Compound & Symmetry & Case & Method & Remark & Result & observed \\
\hline
Sc2In3AlN6 & Cmmm, orthorhombic & - & EV93 & - & me* 0.15 m_0 & - \\
ordered HgSe0.75Te0.25 & R3m, rhombohedral & biaxial ε∥ = +1.2%, (11-20) plane & DFT-r2SCAN & - & lowest q = 0 optical phonon frequency ν_opt (minus sign if imaginary) 16.91 cm^-1 & - \\
ordered Zr0.5Ti0.5As & P63mc, hexagonal & - & SevenNet-l3i5 (machine-learned potential) & - & lowest q = 0 optical phonon frequency ν_opt (minus sign if imaginary) 78.79 cm^-1 & - \\
Na4HClBr2 & P2/m, monoclinic & - & DFT-HSE06 & - & theoretical band-gap energy 4.88 eV & - \\
YSc2In3N6 & P-3m1, trigonal & - & DFT-r2SCAN & - & lowest q = 0 optical phonon frequency ν_opt (minus sign if imaginary) 71.76 cm^-1; average lattice thermal conductivity at 300 K 8.540 W/m·K; κL (⊥ c, 300 K) 9.357 W/m·K; lattice thermal conductivity κL along c at 300 K 6.906 W/m·K; average lattice thermal conductivity of the isotopically pure crystal at 300 K 8.545 W/m·K & - \\
Hf2TaNbGe2 & Immm & +1.5% shear strain between [001] and [010] & BEEF-vdW & - & D(E) averaged from about 0.2 eV below to about 0.2 eV above EF 0.461 states/eV per atom; strain energy 0.980 meV per atom; shear stress 1.123 GPa & - \\
Tl3Ga3SeS2Te3 & P1, triclinic & pressurized to 3 GPa & PET-OMAD-S+D3(BJ) (machine-learned potential) & without LO-TO splitting & ω_max(Γ) 323 cm^-1 & - \\
ZrTe2S6 & C2/m & -2% biaxial strain in the (001) plane & r²SCAN+D3(BJ) & without LO-TO splitting & ω_max(Γ) 318 cm^-1 & - \\
SnGe & C2/m & at 6 GPa & DFT-r2SCAN & - & unit-cell parameter a 13.88 Å; length of lattice vector b 4.207 Å; lattice parameter c 7.299 Å; crystal density 6.050 g/cc; average nearest-neighbor distance ⟨dNN⟩ 2.488 Å; shortest Ge–neighbor distance in the first coordination shell 2.399 Å & - \\
RbBa2O6At & R-3, rhombohedral & - & DFT-HSE06 & - & theoretical band-gap energy 3.14 eV & - \\
Cd2SiO4 & C2/m, monoclinic & - & DFT-HSE06 & - & ΔEf -1.61 eV/atom & - \\
ZnTlAlSe3Te & P1, triclinic & biaxial ε∥ = -1.5%, (001) plane & GW (G0W0 from r²SCAN) & - & theoretical minimum direct band gap 1.443 eV & - \\
SrPb2SnTe4 & P4/mmm, tetragonal & - & DFT-r2SCAN & - & me* 0.15 m_0 & - \\
Ga3AlAsN3 & Pm & - & rVV10 & doubtful: it includes the strain energy of another functional's geometry & ΔEf -0.33 eV/atom & - \\
ordered Mg0.75Hg0.25Se & R-3m, rhombohedral & - & DFT-HSE06 & - & theoretical minimum direct band gap 1.328 eV & - \\
B2 PdIn & - & under biaxial strain of +2% in the (111) plane, other dimensions fixed & DFT-HSE06 & - & theoretical band-gap energy 0.00 eV & unstrained PdIn (B2, Pm-3m): band gap = 0 eV (a metal, no gap) \\
Ni3Ge & P63/mmc, hexagonal & ε_[1-100] = +1.2%, uniaxial & DFT-r2SCAN & - & lowest q = 0 optical phonon frequency ν_opt (minus sign if imaginary) 40.13 cm^-1 & - \\
MgNi & P4/mmm, tetragonal & - & HSEsol & without LO-TO splitting & ω_max(Γ) 290 cm^-1 & - \\
Ti4TaWAl6 & C2/m, monoclinic & - & TM & - & D(E) averaged from about 0.4 eV below to about 0.4 eV above EF 0.664 states/eV per atom & - \\
Mg3S2Se & Immm, orthorhombic & - & DFT (LDA) & - & ΔEf -1.49 eV/atom & - \\
TaVSi2 & P2/m, monoclinic & - & LAK & doubtful: it includes the strain energy of another functional's geometry & ΔEf -0.19 eV/atom & - \\
Pb3SnSe4 & R-3m, rhombohedral & - & GFN1-xTB (tight binding) & - & lowest q = 0 optical phonon frequency ν_opt (minus sign if imaginary) 28.51 cm^-1 & - \\
NiGaO3 & P63/mmc, hexagonal & under biaxial strain of +1% in the (11-20) plane, other dimensions fixed & HSEsol & doubtful & theoretical band-gap energy 1.48 eV & - \\
MgTe & F-43m & - & DFT-r2SCAN & - & crystal density 3.733 g/cc; average nearest-neighbor distance ⟨dNN⟩ 2.800 Å; unit-cell parameter a 6.466 Å; mean Mg–neighbor distance (4 nearest neighbors) 2.800 Å & a = 6.42 Å (zincblende); MgTe (wurtzite, P63mc): density = 3.85 g/cm³ \\